Calculated properties

When C16H20O3S [Cc] is calculated with r2SCAN+rVV10, the splitting of the top two valence bands is 0.00 eV.

When Ra4SrH10 [R-3m] is calculated with r2SCAN, the splitting of the top two valence bands is 0.64 eV.

When NaAg(NO2)2 [Fdd2] is calculated with r2SCAN, the splitting of the top two valence bands is 0.00 eV.

We ran r2SCAN on SrPb2Br6·5H2O [C2/c] and found that its splitting of the top two valence bands is 0.00 eV.

When FrAgO [I4/mmm] is calculated with r2SCAN+rVV10, the splitting of the top two valence bands is 0.38 eV.

We ran r2SCAN on Ra3Ir2H12 [P-3m1] and found that its splitting of the top two valence bands is 0.00 eV.

When RbK2YF6 [P21/c] is calculated with r2SCAN, the splitting of the top two valence bands is 0.00 eV.

When C18H32N8O6PtS4 [P-1] is calculated with r2SCAN+rVV10, the splitting of the top two valence bands is 0.01 eV.

When BaCa2Ge3O9 [P-1] is calculated with r2SCAN, the splitting of the top two valence bands is 0.22 eV.

When MgHg2CdSe4 [I-42m] is calculated with r2SCAN+rVV10, the splitting of the top two valence bands is 0.00 eV.

We ran r2SCAN+rVV10 on Tl3ZrSb3S8 [R-3m] and found that its splitting of the top two valence bands is 0.02 eV.

When Cs5TaO4F2 [Amm2] is calculated with r2SCAN+rVV10, the splitting of the top two valence bands is 0.01 eV.

We ran r2SCAN+rVV10 on Fr2TeBr4Cl2 [I4/mmm] and found that its splitting of the top two valence bands is 0.78 eV.

When RbTmO2 [R-3m] is calculated with r2SCAN, the splitting of the top two valence bands is 0.00 eV.

When SrAl2(PO4)2F2 [P212121] is calculated with r2SCAN, the splitting of the top two valence bands is 0.00 eV.

When C4H10BN3 [P21/c] is calculated with r2SCAN+rVV10, the splitting of the top two valence bands is 0.00 eV.

We ran r2SCAN+rVV10 on Ba4P2O [I4mm] and found that its splitting of the top two valence bands is 0.00 eV.

When samarium oxymolybdate (Sm2MoO6) [C2/c] is calculated with r2SCAN, the splitting of the top two valence bands is 0.28 eV.

When Rb5AgPoO2 [P4/mmm] is calculated with r2SCAN+rVV10, the splitting of the top two valence bands is 0.00 eV.

We ran r2SCAN on BaZn2F6 [P-31m] and found that its splitting of the top two valence bands is 0.05 eV.

We ran r2SCAN+rVV10 on lanthanum diselenide (LaSe2) [P4bm] and found that its splitting of the top two valence bands is 0.00 eV.

We ran r2SCAN on caesium zinc phosphate (CsZnPO4) [Pna21] and found that its splitting of the top two valence bands is 0.00 eV.

When MgAlIO6 [P-31c] is calculated with r2SCAN, the splitting of the top two valence bands is 0.00 eV.

When Y7ScO12 [C2/c] is calculated with r2SCAN, the splitting of the top two valence bands is 0.00 eV.

When SrAlSi5O2N7 [P1] is calculated with r2SCAN, the splitting of the top two valence bands is 0.47 eV.

When BaAgB3S6 [Cc] is calculated with r2SCAN, the splitting of the top two valence bands is 0.12 eV.

We ran r2SCAN+rVV10 on TlCaScCl6 [P-31c] and found that its splitting of the top two valence bands is 0.42 eV.

When CsPrTiSe4 [P21/m] is calculated with r2SCAN+rVV10, the splitting of the top two valence bands is 0.01 eV.

We ran r2SCAN+rVV10 on KPmSe2 [R-3m] and found that its splitting of the top two valence bands is 0.00 eV.

We ran r2SCAN on Ba2CaC6O6N6 [R-3] and found that its splitting of the top two valence bands is 0.00 eV.

When Li2AgVS4 [P-42m] is calculated with r2SCAN+rVV10, the splitting of the top two valence bands is 0.00 eV.

We ran r2SCAN+rVV10 on CaAgBiTe3 [P21/m] and found that its splitting of the top two valence bands is 0.21 eV.